DFT results

compound; system; method; remark; result
a-InGaZnO (In:Ga:Zn = 2:1:2); In atom (bonded to 6 O at 2.09 to 2.40 Å), quenched structure 3, no defects; HSE06 on r²SCAN geometries; "such values missed their lab check, which had only other elements; a learned potential made the glass; the sign means little, as η is near 1"; QCC C_Q for In-115 169 MHz
a-InGaZnO (In:Ga:Zn = 4:2:3); "In atom (bonded to 5 O; 3.61 Å from the defect) at an O vacancy (charge +2; the missing O was bonded to 1 In, 1 Ga and 1 Zn; nearest metals Zn at 2.2 Å, In at 2.2 Å, Ga at 2.3 Å, Zn at 3.3 Å and In at 3.4 Å)"; LAK on r²SCAN geometries; "such values missed their lab check, which had only other elements; a learned potential made the glass"; QCC C_Q for In-115 165 MHz
amorphous In-Ga oxide (In:Ga = 3:1); "In atom (with a share of the trapped electrons; neighbours O at 2.19, 2.20, 2.25, 2.27 and 2.29 Å; nearest metal In at 3.04 Å; 1.97 Å from the defect) at an O vacancy (charge 0; the missing O was bonded to 3 In; nearest metals In at 1.7 Å, In at 2.0 Å, In at 2.1 Å, In at 3.7 Å and In at 3.7 Å)"; r2SCAN meta-GGA; "such values missed their lab check, which had only other elements; a learned potential made the glass; the structure isn't a minimum in HSE06; it may ionize in a larger cell"; "QCC C_Q for In-115 111 MHz; quadrupole asymmetry parameter η 0.74"
a-InGaZnO4 model prepared by cooling at 3 K/ps; In atom (bonded to 6 O at 2.12 to 2.27 Å), quenched structure 3, no defects; HSE06 on r²SCAN geometries; "such values missed their lab check, which had only other elements; a learned potential made the glass"; QCC C_Q for In-115 127 MHz
a-InGaZnO (In:Ga:Zn = 3:1:1); "In atom (bonded to 4 O; 3.79 Å from the defect) at interstitial H (charge +1; as a hydroxyl; nearest metals In at 2.6 Å, In at 2.6 Å, In at 3.0 Å, Ga at 3.2 Å and In at 3.8 Å)"; r2SCAN meta-GGA; "such values missed their lab check, which had only other elements; a learned potential made the glass"; "QCC C_Q for In-115 201 MHz; quadrupole asymmetry parameter η 0.56"
non-crystalline In2O3; In atom (bonded to 5 O at 2.03 to 2.45 Å), quenched structure 2, no defects; r2SCAN meta-GGA; "such values missed their lab check, which had only other elements; a learned potential made the glass"; "QCC C_Q for In-115 -193 MHz; quadrupole asymmetry parameter η 0.49"
a-InGaZnO (In:Ga:Zn = 4:1:1); In atom (bonded to 4 O at 2.05 to 2.10 Å), quenched structure 3, no defects; HSE06 on r²SCAN geometries; "such values missed their lab check, which had only other elements; a learned potential made the glass"; QCC C_Q for In-115 69 MHz
amorphous In-Ga-Zn oxide (In:Ga:Zn = 10:1:1); "In atom (bonded to 6 O; 2.92 Å from the defect) at interstitial H (charge -1; as a hydroxyl; nearest metals In at 2.6 Å, In at 2.7 Å, In at 2.7 Å, In at 2.8 Å and In at 2.9 Å)"; LAK on r²SCAN geometries; "such values missed their lab check, which had only other elements; a learned potential made the glass; it may ionize in a larger cell; metals trap two of the electrons, and in HSE06 such forms are almost never as stable as charge +1"; QCC C_Q for In-115 282 MHz